## Al3NP2 (P3m1, trigonal)
WC results
incompressibility: 103 GPa

## Au3Pd7 (C2/m)
EAM (force field) results
VRH shear modulus G: 40.27 GPa
isotropic Young's modulus in the Voigt–Reuss–Hill (VRH) scheme: 112.5 GPa
Hill-averaged Poisson ratio: 0.396
longitudinal sound velocity v_l (polycrystalline): 4.031 km/s
v_t (polycrystal): 1.671 km/s
Debye characteristic temperature from elastic data: 226.4 K

## Sc3CoGaAl2SnGe (Ima2, orthorhombic)
PET-OMat-S (machine-learned potential) results
incompressibility: 89 GPa

## RuCo2Ni2 (C2/m, monoclinic)
vdW-DF2 results
total magnetic moment per atom: 0.91 Bohr magnetons per atom

## VFe5Cu2 (I4/mmm, tetragonal)
PBEsol+DMFT results
maximum dynamically screened moment of a d shell in the paramagnetic state: 1.551 μ_B
maximum instantaneous local moment of a d shell: 2.240 μ_B
effective mass enhancement: 3.154

## AlGa3PAs2Sb (P1)
PBEsol results
formation energy from the elements: -0.28 eV per atom

## CoPd4Al5 (P4/mmm, tetragonal)
WC results
N(E) within ~0.2 eV of E_F: 0.349 states/eV per atom
spin polarisation near the Fermi level: 0.53 %
largest on-site spin moment: 0.633 μ_B

## CaZrNb2O8 (I-4m2, tetragonal)
HSE06 results
onset of the high-absorption region (α ≥ 10/μm): 5.865 eV
reflectivity R(λ = 589 nm): 11.01 %
index of refraction n for 589 nm light: 1.993
k at 589 nm: 0.000
index of refraction n for 193 nm light: 2.762
k at 193 nm: 0.478

## C15 HfW2
r2SCAN results
Hill-averaged Poisson ratio: 0.308
longitudinal sound velocity v_l (polycrystalline): 4.737 km/s
v_t (polycrystal): 2.493 km/s
Debye characteristic temperature from elastic data: 315.6 K

## Mn5Pt (C2/m, monoclinic)
PET-OMat-S (machine-learned potential) results
remark: without LO-TO splitting
maximum zone-center phonon frequency (no LO-TO splitting): 239 cm⁻¹

## Nb5W (Cmmm, orthorhombic)
r2SCAN results
N(E) within ~0.2 eV of E_F: 1.195 states/eV per atom

## Au3NbS2Se2 (Cmm2, orthorhombic)
MN12-L results
electron effective mass m*: 0.20 m_0